[r²SCAN] CuAl2Cr3Se8 [R3m]: C11 = 136 GPa, C12 = 53.5 GPa, C13 = 47.2 GPa, C33 = 145 GPa, C44 = 36.1 GPa, C14 = 8.8 GPa
[r2SCAN+rVV10] Eu3Al2As4 [C2/c]: C44 = 25.5 GPa, C55 = 29.5 GPa, C66 = 34.8 GPa, C15 = 2.0 GPa, C25 = -0.5 GPa, C35 = -12.1 GPa
[r2SCAN+U] Cu2FeCrO4 [P-3m1]: C11 = 242 GPa, C12 = 81.0 GPa, C13 = 123 GPa, C33 = 480 GPa, C44 = 27.6 GPa, C14 = 0.8 GPa
[r²SCAN] Zr4IrZn3 [Pmmm]: C44 = 22.8 GPa, C55 = 67.3 GPa, C66 = 70.6 GPa
[r²SCAN] ordered Sr0.5Ca1.5Zn [P4mm]: C11 = 49.1 GPa, C12 = 11.6 GPa, C13 = 14.4 GPa, C33 = 39.9 GPa, C44 = 15.2 GPa, C66 = 19.1 GPa
[r²SCAN] Ca2ZnSn2 [C2/m]: C46 = 1.0 GPa
[r²SCAN] ScPdAl3 [Pnma]: C11 = 186 GPa, C12 = 74.1 GPa, C13 = 68.2 GPa, C22 = 149 GPa, C23 = 79.5 GPa, C33 = 163 GPa
[r2SCAN+rVV10] BaLaAuTeS2 [Cmcm] (remark: elastically unstable): C11 = 107 GPa, C12 = 33.2 GPa, C13 = 13.0 GPa, C22 = 53.8 GPa, C23 = 20.4 GPa, C33 = 70.5 GPa
[r²SCAN] Sr3MoN4 [Pmn21]: C44 = 39.3 GPa, C55 = 41.7 GPa, C66 = 1.9 GPa
[r²SCAN] Ta4Ru5Sn [P4/mmm] (remark: elastically unstable): C11 = 255 GPa, C12 = 262 GPa, C13 = 197 GPa, C33 = 335 GPa, C44 = 86.2 GPa, C66 = 89.4 GPa
[r²SCAN] SnTaO3 [C2]: C44 = 20.9 GPa, C55 = 20.1 GPa, C66 = 33.7 GPa, C15 = -3.4 GPa, C25 = -1.0 GPa, C35 = -4.3 GPa
[r²SCAN] MgNbZn2 [P4/mmm]: C11 = 186 GPa, C12 = 50.0 GPa, C13 = 76.5 GPa, C33 = 117 GPa, C44 = 105 GPa, C66 = 36.3 GPa
[r2SCAN+rVV10] BaSrGeSe4 [P2_1/m]: C11 = 60.0 GPa, C12 = 18.1 GPa, C13 = 24.1 GPa, C22 = 63.9 GPa, C23 = 15.7 GPa, C33 = 68.9 GPa
[r2SCAN+rVV10] AlGeSe [R-3m]: C11 = 113 GPa, C12 = 31.9 GPa, C13 = 12.9 GPa, C33 = 42.2 GPa, C44 = 11.8 GPa, C14 = -1.3 GPa
[r²SCAN] CaIn6Ga2 [C2/m]: C11 = 49.0 GPa, C12 = 43.0 GPa, C13 = 36.6 GPa, C22 = 62.7 GPa, C23 = 34.0 GPa, C33 = 50.9 GPa
[r2SCAN+U] YMnW2O8 [P-1]: C44 = 40.0 GPa, C55 = 59.4 GPa, C66 = 55.4 GPa, C14 = -2.4 GPa, C15 = 1.2 GPa, C16 = 2.5 GPa
[r2SCAN+rVV10] C6H8O4Zn [P-1]: C24 = -4.2 GPa, C25 = -1.8 GPa, C26 = 7.0 GPa, C34 = -3.6 GPa, C35 = -2.5 GPa, C36 = 3.0 GPa
[r²SCAN] Ca4PdN2 [Cmcm]: C44 = 38.3 GPa, C55 = 30.7 GPa, C66 = 35.1 GPa
[r²SCAN] beta-V3S: C11 = 315 GPa, C12 = 161 GPa, C13 = 156 GPa, C33 = 358 GPa, C44 = 99.6 GPa, C66 = 145 GPa
[r²SCAN] Ba6MgPd [Amm2]: C11 = 24.3 GPa, C12 = 6.7 GPa, C13 = 5.0 GPa, C22 = 22.4 GPa, C23 = 3.2 GPa, C33 = 18.7 GPa
[r²SCAN] NbVFe4 [F-43m]: C11 = 198 GPa, C12 = 113 GPa, C44 = 128 GPa
[r2SCAN+rVV10] ordered In0.5Al0.5S [C2/m]: C11 = 54.3 GPa, C12 = 13.9 GPa, C13 = 21.0 GPa, C22 = 28.6 GPa, C23 = 9.6 GPa, C33 = 84.4 GPa
[r²SCAN] FeSeS [Pmn2_1]: C11 = 272 GPa, C12 = 40.2 GPa, C13 = 89.5 GPa, C22 = 351 GPa, C23 = 40.7 GPa, C33 = 278 GPa
[r²SCAN] Lu3Y13O24 [C2]: C44 = 77.0 GPa, C55 = 56.6 GPa, C66 = 75.3 GPa, C15 = 0.2 GPa, C25 = 0.0 GPa, C35 = 0.3 GPa
[r2SCAN+rVV10] ScPS4 [P2_1/c]: C44 = 18.3 GPa, C55 = 24.7 GPa, C66 = 10.4 GPa, C15 = -10.4 GPa, C25 = -4.2 GPa, C35 = -20.7 GPa
[r2SCAN+rVV10] In2Se2S [I4_1md]: C11 = 49.5 GPa, C12 = 10.1 GPa, C13 = 7.8 GPa, C33 = 33.4 GPa, C44 = 11.9 GPa, C66 = 0.7 GPa
[r²SCAN] RhPtZn2 [Fm-3m]: C11 = 267 GPa, C12 = 167 GPa, C44 = 108 GPa
[r²SCAN] W6MoCr [Cmmm]: C11 = 528 GPa, C12 = 187 GPa, C13 = 187 GPa, C22 = 496 GPa, C23 = 214 GPa, C33 = 491 GPa
[r²SCAN] Sr2PtZnN [P21/m]: C44 = 23.0 GPa, C55 = 25.1 GPa, C66 = 25.8 GPa, C15 = 5.4 GPa, C25 = 1.2 GPa, C35 = 8.2 GPa
[r²SCAN] Sc2CuGa2 [C2/m]: C11 = 169 GPa, C12 = 55.5 GPa, C13 = 57.7 GPa, C22 = 173 GPa, C23 = 65.3 GPa, C33 = 155 GPa
[r²SCAN] Y4PdAg [F-43m]: C11 = 95.7 GPa, C12 = 42.8 GPa, C44 = 25.1 GPa
[r²SCAN] Fe2Co [Cmmm]: C11 = 371 GPa, C12 = 78.2 GPa, C13 = 146 GPa, C22 = 365 GPa, C23 = 146 GPa, C33 = 311 GPa